{"compound": "cubic IrAl", "space_group": "Pm-3m", "system": "vacancy-assisted antimony migration, substitutional on the Ir site, paired with V_Ir", "method": "optB86b-vdW on r2SCAN geometries", "remark": "not checked against measurements; an upper bound; activation energies built on it missed their lab check", "migration barrier (in all three dimensions) [eV]": 3.80, "top of the highest hop in which the guest moves (above the lowest guest-vacancy pair) [eV]": 1.18}
{"compound": "cubic Au (gold)", "space_group": "Fm-3m", "system": "vacancy-assisted potassium migration, substitutional on the Au site, paired with V_Au", "method": "RPBE on r2SCAN geometries", "remark": "not checked against measurements", "migration barrier (in all three dimensions) [eV]": 0.49, "top of the highest hop in which the guest moves (above the lowest guest-vacancy pair) [eV]": 0.49, "solute-vacancy binding energy (positive if they attract) [eV]": 0.44}